DFT results

We ran r2SCAN on r2SCAN+rVV10 geometries on an O atom (in C2H4O2; bonded to C, and to Si of the surface; accepting an H bond from O) of reacted acetic acid (turned into C3H7O2 (with CH3 from the slab, on Si)) on α-cristobalite SiO2(101) surface with 2.4 OSi(CH3)3 and 2.4 OH groups per nm² (adsorbed at an areal density of 0.61/nm²) (remark: one of several forms of this termination; other products may be lower) and found that its net Bader charge of the oxygen atom in the ground state is -1.39 e, its Q_Bader of O (final state, incl. core-hole charge) is -0.80 e and its adsorbate's uptake of Bader electrons in response to core ionisation (overstates the charge transfer) is 0.38.
We ran PBEsol ΔSCF on HSE06 geometries on a Si atom (bonded to 4 O at 1.60 to 1.63 Å; 0.6 Å into the amorphous SiO2 from the interface) in a stack of o-phase HfO2(100) on an amorphous SiO2 layer (remark: atoms' shifts narrowly missed their lab check; one small model of the interface; the frozen core made Si's shifts 12% too large in test molecules) and found that its Si 2p CLS vs. mean BE inside a-SiO2 is -0.76 eV, its Si 2p binding-energy shift in the initial-state approximation, referenced to the mean line inside the amorphous SiO2 layer is -0.25 eV and its screening contribution to the Si 2p binding energy shift relative to the average in the amorphous SiO2 interior is -0.51 eV.
When a carbon substitutional on germanium (C_{Ge}) in ordered GeSe0.75S0.25 [P-1, #2] (ordered alloy, site 2i, nearest neighbors Se ×3, mean distance 2.55 Å, μ set to pure-element values) is calculated with rev-vdW-DF2 with HSE06 band edges (remark: not checked against measurements), the energy of defect formation with the Fermi level at the gap centre is 4.12 eV and the lowest-formation-energy charge state at midgap is 0.00 e.
We ran transition-state theory on r2SCAN-D4//PBE0-D3(BJ) on the gas-phase reaction SiF3(NEt2) → SiF3(NHEt) + C2H4 (remark: not checked against measurements) and found that its log10 k∞ (s⁻¹) at 200 °C is -18.2, its log10 k∞ (s⁻¹) at 300 °C is -12.7 and its log10 k∞ (s⁻¹) at 400 °C is -8.7.
When the gas-phase reaction cyclo[C(CH2CH3)(SiI3)CHCHCHCH] → cyclo[C(CHCH3)CHCHCHCH] + SiHI3 is calculated with r2SCAN+rVV10//PBE0-D3(BJ) (remark: not checked against measurements), the heat of reaction, ΔH, at 298 K is 117.1 kJ/mol.
When an O atom (bonded to 1 H at 0.97 Å, 1 Zn at 2.14 Å and 2 In at 2.24 to 2.34 Å; bonded to the added H; 2.3 Å into the amorphous InGaZnO4 from the interface) at a Ga vacancy with added H (charge +1; spin moment 1 μB; 2.8 Å into the amorphous InGaZnO4 from the interface) in a stack of non-crystalline SiO2 layer over a non-crystalline InGaZnO4 underlayer is calculated with HSE06 ΔSCF (remark: atoms' shifts narrowly missed their lab check; one small model of the interface; the mean of any spin-split line; includes a wider rearrangement of the stack), the O 1s binding energy shift relative to the average inside the defect-free amorphous InGaZnO4 is 1.24 eV.
We ran HISS on an O vacancy in amorphous In-Zn oxide (In:Zn = 5:1) (174-atom sample no. 7, Fermi level at the conduction band minimum, against ½O2) (remark: a learned potential made the glass; not checked against measurements; the highest saddle's energy is only estimated; corrected for the glass's own relaxation) and found that its formation energy of the most stable site plus percolation barrier for migration, charge +2 is 2.79 eV.
When Li5In4 [P-3m1, #164] (at the r2SCAN equilibrium geometry) is calculated with PBEsol + Boltzmann transport with a constant relaxation time (remark: the same calculation in r2SCAN missed its lab check on Hall coefficients for a constant mean free path), the ordinary Hall effect (OHE) coefficient in a weak a-axis magnetic field at 295 K (negative for electrons) is 4.03 ×10⁻¹⁰ m³/C, the weak-field ordinary Hall constant at 295 K for a c-axis field (positive if hole-like) is 7.51 ×10⁻¹⁰ m³/C and the directionally averaged low-field Hall coefficient R0 at T = 295 K is 5.19 ×10⁻¹⁰ m³/C.
We ran DFT-PBEsol on Pca2_1 HfO2:Mo with 6.25% Mo and 3.12% charge-compensating vacancies, both on the cation sublattice (fully relaxed, one Hf29Mo2O64 special quasirandom structure (SQS), single-domain, x_1 along the long axis and x_3 along P, with P referenced to fluorite) (remark: not checked against measurements) and found that its elastic modulus C11 is 324 GPa, its elastic modulus C22 is 350 GPa, its elastic modulus C33 is 341 GPa, its elastic modulus C23 is 114 GPa, its elastic modulus C13 is 94 GPa and its elastic modulus C12 is 124 GPa.
When a neutral Ga atom on Si's site in clean Si(001)-2x1, Ge top layer (slab model with a 2.36 nm² lateral cell) is calculated with HSE06-D3(BJ)//r2SCAN+rVV10 (remark: r2SCAN+rVV10 missed its lab check; its electronic state is in doubt; may include the trapping of the dopant's carrier), the E_seg, 9th → 2nd layer (negative if favorable) is -0.62 eV, the third-layer segregation energy between the dimer rows, referenced to the ninth layer, negative if favourable is -0.22 eV, the layer-9-to-layer-3 segregation energy, beneath-dimer-row position, negative values favour segregation is -0.57 eV, the E_seg(9→4), inter-row site, negative = favourable is -0.17 eV, the ΔE_seg (L9 → L4, sub-dimer-row site), <0 favourable is -0.27 eV and the E(layer 6) − E(layer 9) is -0.05 eV.
When a free-standing (101) slab of tetragonal (P42/nmc) ZrO2 with 5 cation layers (reference cell for hkl: 3.6 × 3.6 × 5.2 Å, adsorbate loading per face: 1 HCl per 45 Å²) is calculated with one-shot HSE06 on r2SCAN+rVV10 orbitals and geometries (remark: this method missed its lab check; sensitive to the arrangement of H; the k-mesh can miss a band edge), the average bulk-referenced IP of the two surfaces is 8.86 eV.
We ran ωB97X-D3(BJ) on gaseous SnH2I⁺ (singlet, cation of: dihydridoiodotin) and found that its harm. freq. (mode 1/6, ascending) is 269 cm^-1, its harm. freq. (mode 2/6, ascending) is 420 cm^-1, its harm. freq. (mode 3/6, ascending) is 540 cm^-1, its harm. freq. (mode 4/6, ascending) is 673 cm^-1, its harm. freq. (mode 5/6, ascending) is 2054 cm^-1 and its harm. freq. (mode 6/6, ascending) is 2082 cm^-1.
We ran DFT-PBEsol on rutile TiO2 ((101) film strained 25% of the way to the lattice of WO2, space group P1) (remark: not checked against measurements; its symmetry isn't settled) and found that its elastic strain energy relative to the stress-free state is 8.6 meV per formula unit, its mean in-plane stress σ∥ (tension positive) is 3.6 GPa, its strain applied to the film plane via the basal-plane lattice parameter (tension positive) is 1.62 % and its imposed in-plane lattice strain via the c-axis length (+ = tensile) is -1.45 %.
When the reaction CHCHCHC* → CHCHC* + CH* on Ni/Si-terminated NiSi(010) (axes b < a < c) is calculated with harmonic transition-state theory on RPBE//rev-vdW-DF2 (remark: the surface itself rearranges), the log₁₀ of the forward rate constant kf (s⁻¹) at 200 °C is -5.6, the log₁₀ of the forward rate constant kf (s⁻¹) at 300 °C is -2.3, the log₁₀ of the forward rate constant kf (s⁻¹) at 400 °C is 0.0 and the log10 of the reverse rate constant in s⁻¹ at 300 °C, per site at unit coverages is -2.0.
We ran PBEsol ΔSCF on r2SCAN+rVV10 geometries on an N atom (in H5N2, which has no bond to the surface; bonded to 2 H and N; donating an H bond to O) of reacted N2H4 (turned into H5N2 (with H from the slab, with no bond to the surface)) on TiN(111) covered by 2/3 ML O + 1/3 ML OH, both on the N sites that continue the bulk lattice (adsorbed at an areal density of 1.08/nm²) (remark: not checked against measurements; an idealized termination; other products may be lower; the hole is probably overscreened in this small cell; a charge-transfer final state, so the main line may lie higher) and found that its work-function-corrected N 1s BE shift (adsorbate-free surface Φ added) relative to N bonded to 2 H and N in gas-phase N2H4 is -1.13 eV.
We ran ωB97M(2) with measured sublimation enthalpies on the reaction Mo(PF3)6(g) + 12 (CH3)3CNH2(g) → Mo(s) + 12 CH3C(CH2)CH3(g) + 6 N2(g) + 6 PH3(g) + 18 HF(g) (remark: the same calculation in ωB97M-V missed its lab check) and found that its 298 K reaction enthalpy is 25.53 eV.
We ran r2SCAN+rVV10 on Pb-substituted polar orthorhombic HfO2 with Pb on 9.38% of cation sites and 4.69% of the O sites vacant to compensate it (σ = 0, single SQS configuration, Hf29Pb3O61) (remark: not checked against measurements) and found that its VRH bulk modulus is 167 GPa and its shear modulus (Voigt–Reuss–Hill average) is 94 GPa.
When ZnO in the layered hexagonal phase, with the layers constrained to be flat (variable-cell relaxation to zero stress) is calculated with DFT-r2SCAN (remark: the same calculation in HSE06 missed its lab check), the theoretical electronic band gap is 1.50 eV.
When the reaction [C5H7O2]* + MoCp2H2 → H* + [C5H7O2]MoH(C5H5)2 (MoCp2H2 = bis(cyclopentadienyl)dihydridomolybdenum) at a full inhibitor layer of acetylacetone (enol) (bound by Hacac + NH2* → C5H7O2* + NH3; 3.4 per nm²), less one molecule per cell, on a-Si3N4 with an areal density of 4.3 per nm² for NH2 and 4.3 per nm² for NH (1.16 nm² of surface per supercell) is calculated with r2SCAN+rVV10 (remark: a spectator ligand has slipped on or left its metal; an unconfirmed saddle; one patch of a glass that a learned potential made; the slab has a lower form), the length of the reacting Mo–O bond in the transition-state structure is 2.36 Å, the length of the reacting H–Si bond in the transition-state structure is 2.15 Å, the length of the reacting Mo–H bond in the transition-state structure is 1.77 Å and the length of the reacting O–Si bond in the transition-state structure is 1.83 Å.
When Ta(CH3NCH2)(N(CH3)2) adsorbed on N-terminated ε-TaN(10-11) is calculated with optB88-vdW//rev-vdW-DF2 (remark: the same calculation in rev-vdW-DF2 missed its lab check), the E_f (vs. Ta(s), CH4(g), NH3(g), H2(g)) is 0.90 eV.
When the clean NiAl(110) surface after uptake of 4.3 F atoms/nm² (periodic surface cell, 0.92 nm² in area) is calculated with rev-vdW-DF2//r2SCAN+rVV10 (remark: a rebuilt layer, which a real surface needn't reach; r2SCAN+rVV10 missed its lab check on level shifts), the work function is 5.66 eV and the work function change relative to the unmodified surface is 0.77 eV.
When a surface Co atom (bonded to 9 Co, and to 2 C of the adsorbate; 0.1 Å above the adsorbate-free surface's top heavy atom) beside intact adsorbed hexafluorobutadiene on Co(0001) (clean surface) (adsorbed at an areal density of 1.19/nm²) is calculated with PBEsol ΔSCF on r2SCAN+rVV10 geometries (remark: its lab check passed, but had no case like this; about the mean of a spin-split line), the binding energy offset of the cobalt 2p3/2 photoemission peak from the substrate's own peak is 0.14 eV.
We ran r2SCAN+rVV10 on N-doped monoclinic ZrO2 (P21/c) with N on 3.12% of anion sites and charge-compensating vacancies on 1.56% of O sites (pseudomorphic to the polar phase's (001) plane biaxially strained by -2%, adopting its own minimum-energy orientation, Zr32O61N2 cell) and found that its ρ is 5.963 g/cm3 and its effective polar-mode frequency is 371 cm^-1.
When Ca-Ta codoped zincblende GaN with 16.7% and 8.33% of the cations replaced, respectively (σ = 0, single SQS configuration, Ga36Ca8Ta4N48) is calculated with r2SCAN+rVV10 (remark: not checked against measurements), the relative energy with respect to the wurtzite phase is 89.3 meV per formula unit.